According to r²SCAN+rVV10, tricarbonyl(trimethylenemethane)ruthenium adsorbed on a full inhibitor layer of aniline (bound by aniline + OH* → C6H6N* + H2O; 4.3 per nm²), less one molecule per cell, on OH-terminated amorphous InGaZnO₄ (6.9 OH nm⁻²) (lateral cell area: 1.16 nm²) (remark: one patch of a glass that a learned potential made; the slab has a lower form) has a shortest adsorbate–surface O–Zn distance (O of the adsorbate, Zn of the surface) of 3.04 Å, a precursor Ru height above the top non-hydrogen atom of the undisturbed layer of 0.2 Å and a net molecular charge in the adsorbed state (Bader partitioning) of -0.04 e.